Computed values

When Lu2Sn2O7 (Fd-3m, cubic) is calculated with r2SCAN+U, the magnetic moment is 0.00 μB per atom.
We ran RPBE on MgPtBi (F-43m, cubic) and found that its hydrogen adsorption energy calculated with the RPBE functional is -0.25 eV.
When Mg3ZnO4 (Pmmm) is calculated with r²SCAN, the magnetic moment is 0.00 μB per atom.
We ran r2SCAN+rVV10 on Si2Se3S (001) (Cm, monoclinic) (remark: from the mean of two unlike faces) and found that its electron affinity χ from a semilocal functional is 3.74 eV and its ionization potential (semilocal DFT) is 6.00 eV.
When LiAg2VS4 (I-4, tetragonal) is calculated with r2SCAN+rVV10, the formation energy is -0.72 eV atom⁻¹.
When Fe4Ni5Al10 (11-20) (R-3m, rhombohedral) is calculated with r²SCAN, the surface energy γ is 1.91 J m-2.
We ran r2SCAN+rVV10 on In2AlN3 (Imm2, orthorhombic) and found that its bulk modulus B is 164 GPa.
When Lu5Si9N17 (P-42m, tetragonal) is calculated with r²SCAN, the formation energy is -1.46 eV atom⁻¹.